DFT results

bcc niobium, neutral lattice vacancy, 32-atom simulation cell, with respect to the elemental phases by PET-MAD-S 1.6 (machine-learned potential) => formation energy 2.6 eV; vs lab value: Nb (Im-3m): vacancy formation energy = 2.6 eV (monovacancy formation enthalpy, positron annihilation)
HfZrMo4 [F-43m], neutral vacant zirconium site, 24-atom simulation cell, with respect to the elemental phases by PBE (remark: doubtful: it includes the strain energy of another functional's geometry) => formation energy 5.3 eV
HfTiGe2O8 [Immm], neutral vacant oxygen site (next to 2 Ge and 1 Ti), 36-atom simulation cell, with respect to the elemental phases by PW91 (remark: doubtful: it includes the strain energy of another functional's geometry) => formation energy 4.2 eV
Ge2N2O [Cmc21], neutral vacant germanium site, 30-atom simulation cell, with respect to the elemental phases by vdW-DF-C09 (remark: doubtful: it includes the strain energy of another functional's geometry) => formation energy 9.3 eV
CuPt-ordered InGaP2, neutral vacant gallium site, 28-atom simulation cell, with respect to the elemental phases by SevenNet-l3i5 (machine-learned potential) => formation energy 2.3 eV
Al8C3Si3 [P-1], neutral vacant silicon site (8-fold site), 28-atom simulation cell, with respect to the elemental phases by PBEsol+D3 (remark: doubtful: it includes the strain energy of another functional's geometry) => formation energy 0.4 eV
Si7Ge [Cm], neutral Si vacancy (site 7 of 7), 32-atom cell, Ge-rich by PET-OMat-S (machine-learned potential) (remark: doubtful: the cell, or its vacuum, may be too small for this result) => formation energy 2.9 eV
La2Au3Sb [Pmm2], neutral Sb vacancy, under +1% of biaxial strain in the (001) plane (on the ordered crystal's own axes), 24-atom cell, from the pure elements by PBE => formation energy 1.7 eV
Nb2WCN2 [Amm2], neutral vacant niobium site (next to 2 C and 4 N), 30-atom simulation cell, with respect to the elemental phases by PBEsol => formation energy 4.3 eV
Ta2VB6 [R-3m], neutral Ta-on-V antisite, 36-atom cell, from the pure elements by r2SCAN+SOC (remark: doubtful: it includes the strain energy of another functional's geometry) => formation energy 0.2 eV
SnGe3 [R3m], neutral native germanium interstitial, 28-atom simulation cell, Ge-rich chemical potentials by PBEsol => formation energy 2.5 eV
EuO [Fm-3m], neutral H interstitial, 32-atom cell, O-rich by MACE-MPA-0 (machine-learned potential) => formation energy 0.5 eV
Sc4Y2O9 [R3], neutral vacant yttrium site (7-fold site), 60-atom simulation cell, with respect to the elemental phases by r²SCAN => formation energy 13.4 eV
Ga2AlP2As [P3m1], neutral phosphorus on the aluminum site, 24-atom simulation cell, with respect to the elemental phases by LDA (remark: doubtful: it includes the strain energy of another functional's geometry) => formation energy 2.6 eV
GaAlN2 [P3m1], neutral aluminum on the gallium site (site 2 of 2), 32-atom simulation cell, with respect to the elemental phases by rSCAN (remark: doubtful: it includes the strain energy of another functional's geometry) => formation energy -2.0 eV
GeSi2N4 [Imma], neutral interstitial hydrogen, 28-atom simulation cell, with respect to the elemental phases by PBEsol => formation energy 2.5 eV